Simulation summary

Hg2Zn2S3Se (P3m1) / DFT-r2SCAN / calculated energy band gap: 0.24 eV
Ru2Al3 (I4/mmm), (110) plane strained biaxially by -3% / OFR2 / calculated energy band gap: 0.00 eV
LiCu2VS3Se (Cm) / DFT-HSE06 / calculated energy band gap: 1.87 eV
Zn2Cu (P4/nmm), (001) plane strained biaxially by -3.6% / DFT-HSE06 / calculated energy band gap: 0.00 eV